1. diffusion of the pair of substitutional S and a vacancy on Al sites in bulk Al3Sc: r²SCAN (remark: this method missed its lab check) diffusion barrier 1.40 eV